Calculated properties

Compound & Space group & Functional & Result \\
\hline
YAG (Y$_{3}$Al$_{5}$O$_{12}$) & - & DFT (r2SCAN) & rms displacement along one axis at 0 K (Y) 0.034 Å; rms displacement along one axis at 0 K (Al) 0.042 Å; rms displacement along one axis at 0 K (O) 0.051 Å \\
MnNb2O6 & Pbcn & r2SCAN+U & rms displacement along one axis at 0 K (Mn) 0.044 Å; rms displacement along one axis at 0 K (Nb) 0.033 Å; rms displacement along one axis at 0 K (O) 0.056 Å \\
Na$_{2}$GdCl$_{5}$ & Pnma & DFT (r2SCAN) & rms displacement along one axis at 0 K (Na) 0.090 Å; rms displacement along one axis at 0 K (Gd) 0.038 Å; rms displacement along one axis at 0 K (Cl) 0.064 Å \\
Fe12CoGe3 & Pm-3m & DFT (r2SCAN) & rms displacement along one axis at 0 K (Fe) 0.042 Å; rms displacement along one axis at 0 K (Co) 0.042 Å; rms displacement along one axis at 0 K (Ge) 0.043 Å \\
BiInO$_{3}$ & Pna2$_{1}$ & DFT (r2SCAN) & rms displacement along one axis at 0 K (Bi) 0.032 Å; rms displacement along one axis at 0 K (In) 0.033 Å; rms displacement along one axis at 0 K (O) 0.059 Å \\
ilmenite NaSbO3 & R-3 & DFT (r2SCAN) & rms displacement along one axis at 0 K (Na) 0.064 Å; rms displacement along one axis at 0 K (Sb) 0.031 Å; rms displacement along one axis at 0 K (O) 0.055 Å \\
Lu$_{6}$WO$_{12}$ & R-3 & DFT (r2SCAN) & rms displacement along one axis at 0 K (Lu) 0.030 Å; rms displacement along one axis at 0 K (W) 0.026 Å; rms displacement along one axis at 0 K (O) 0.054 Å \\
Ba$_{2}$CuAuO$_{4}$ & P4/mmm & DFT (r2SCAN) & rms displacement along one axis at 0 K (Ba) 0.036 Å; rms displacement along one axis at 0 K (Cu) 0.039 Å; rms displacement along one axis at 0 K (Au) 0.037 Å; rms displacement along one axis at 0 K (O) 0.064 Å \\
Ho2Zn(SO4)2(TeO3)2 & P-1 & DFT (r2SCAN) & rms displacement along one axis at 0 K (Ho) 0.032 Å; rms displacement along one axis at 0 K (Zn) 0.043 Å; rms displacement along one axis at 0 K (Te) 0.034 Å; rms displacement along one axis at 0 K (S) 0.042 Å; rms displacement along one axis at 0 K (O) 0.061 Å \\
Ca$_{2}$Bi$_{2}$Se$_{5}$ & P-3m1 & r2SCAN+rVV10 & rms displacement along one axis at 0 K (Ca) 0.051 Å; rms displacement along one axis at 0 K (Bi) 0.037 Å; rms displacement along one axis at 0 K (Se) 0.044 Å \\
LaCuS$_{2}$ & P2$_{1}$/c & DFT (r2SCAN) & rms displacement along one axis at 0 K (La) 0.036 Å; rms displacement along one axis at 0 K (Cu) 0.055 Å; rms displacement along one axis at 0 K (S) 0.051 Å \\
SrBi$_{3}$ & Pm-3m & r2SCAN+rVV10 & rms displacement along one axis at 0 K (Sr) 0.049 Å; rms displacement along one axis at 0 K (Bi) 0.043 Å \\
SmMn(SeO3)2Cl & P-1 & r2SCAN+U & rms displacement along one axis at 0 K (Sm) 0.034 Å; rms displacement along one axis at 0 K (Mn) 0.049 Å; rms displacement along one axis at 0 K (Se) 0.040 Å; rms displacement along one axis at 0 K (Cl) 0.059 Å; rms displacement along one axis at 0 K (O) 0.063 Å \\
AgCr$_{4}$SnSe$_{8}$ & F-43m & DFT (r2SCAN) & rms displacement along one axis at 0 K (Ag) 0.046 Å; rms displacement along one axis at 0 K (Cr) 0.044 Å; rms displacement along one axis at 0 K (Sn) 0.039 Å; rms displacement along one axis at 0 K (Se) 0.042 Å \\
Ca4P6N12S & I-43m & DFT (r2SCAN) & rms displacement along one axis at 0 K (Ca) 0.050 Å; rms displacement along one axis at 0 K (P) 0.037 Å; rms displacement along one axis at 0 K (N) 0.055 Å; rms displacement along one axis at 0 K (S) 0.055 Å \\
Ba6As3O & Cmc21 & r2SCAN+rVV10 & rms displacement along one axis at 0 K (Ba) 0.044 Å; rms displacement along one axis at 0 K (As) 0.051 Å; rms displacement along one axis at 0 K (O) 0.069 Å \\
Y2OS2 & P21/c & DFT (r2SCAN) & rms displacement along one axis at 0 K (Y) 0.038 Å; rms displacement along one axis at 0 K (O) 0.054 Å; rms displacement along one axis at 0 K (S) 0.051 Å \\
C8H10Mn3N8O10 & P21/c & r2SCAN+rVV10 & rms displacement along one axis at 0 K (Mn) 0.050 Å; rms displacement along one axis at 0 K (C) 0.056 Å; rms displacement along one axis at 0 K (O) 0.069 Å; rms displacement along one axis at 0 K (N) 0.065 Å; rms displacement along one axis at 0 K (H) 0.151 Å \\
β-PrZnPO & R-3m & DFT (r2SCAN) & rms displacement along one axis at 0 K (Pr) 0.032 Å; rms displacement along one axis at 0 K (Zn) 0.046 Å; rms displacement along one axis at 0 K (P) 0.048 Å; rms displacement along one axis at 0 K (O) 0.056 Å \\
Ba$_{2}$FeS$_{3}$ & Pnma & r2SCAN+rVV10 & rms displacement along one axis at 0 K (Ba) 0.039 Å; rms displacement along one axis at 0 K (Fe) 0.048 Å; rms displacement along one axis at 0 K (S) 0.054 Å \\
KNiPS4 & P42/mnm & r2SCAN+rVV10 & rms displacement along one axis at 0 K (K) 0.071 Å; rms displacement along one axis at 0 K (Ni) 0.050 Å; rms displacement along one axis at 0 K (P) 0.054 Å; rms displacement along one axis at 0 K (S) 0.062 Å \\
Ba2MnZn2As2O2 & I4/mmm & DFT (r2SCAN) & rms displacement along one axis at 0 K (Ba) 0.037 Å; rms displacement along one axis at 0 K (Mn) 0.047 Å; rms displacement along one axis at 0 K (Zn) 0.048 Å; rms displacement along one axis at 0 K (As) 0.042 Å; rms displacement along one axis at 0 K (O) 0.064 Å \\
HfCuSi$_{2}$ & P4/nmm & DFT (r2SCAN) & rms displacement along one axis at 0 K (Hf) 0.028 Å; rms displacement along one axis at 0 K (Cu) 0.041 Å; rms displacement along one axis at 0 K (Si) 0.048 Å \\
CoIrAsO$_{6}$ & P-31c & r2SCAN+U & rms displacement along one axis at 0 K (Co) 0.041 Å; rms displacement along one axis at 0 K (Ir) 0.026 Å; rms displacement along one axis at 0 K (As) 0.034 Å; rms displacement along one axis at 0 K (O) 0.052 Å \\